First-principles data

| compound | symmetry | functional | small-sphere absorption in water over the 400–700 nm range [μm²/μm³] | small-sphere absorption in water over the 700–1350 nm range [μm²/μm³] |
|---|---|---|---|---|
| YPdAgSi₂ | I4̄m2, No. 119 | r2SCAN meta-GGA | 20 | 7.4 |
| TiV₂Rh₉ | P4/mmm, No. 123 | r2SCAN meta-GGA | 5.8 | 2.1 |
| Sr₂Ru₂GeN | Immm, No. 71 | r2SCAN meta-GGA | 19 | 6.9 |
| CsCl-type MnHg | Pm-3m | r2SCAN meta-GGA | 16 | 5.2 |
| SrCaPtAg | Amm2, No. 38 | r2SCAN meta-GGA | 23 | 9.0 |
| MgNiZn₃ | P1, No. 1 | r2SCAN meta-GGA | 12 | 4.4 |
| inverse Heusler Mn2CoSi | F-43m | r2SCAN meta-GGA | 7.8 | 3.2 |
| Ta₂Nb₃B₆ | Cmmm, No. 65 | r2SCAN meta-GGA | 14 | 5.1 |